amorphous InGaZnO4 of low density (4.75 g/cm³), O atom (bonded to 1 In and 2 Ga; 3.31 Å from the defect) at an O vacancy (charge 0; the missing O was bonded to 2 In and 1 Ga; nearest metals In at 1.5 Å, Ga at 1.9 Å, Zn at 3.0 Å, In at 3.1 Å and Ga at 3.4 Å); r²SCAN (remark: not checked against measurements; a learned potential made the glass; includes a lasting rearrangement of the glass; with the core hole its sign may differ); initial-state O 1s binding-energy shift (relative to its element's mean in the defect-free film): -0.28 eV; initial-state O 1s binding-energy shift (relative to the same atom without the defect): -0.43 eV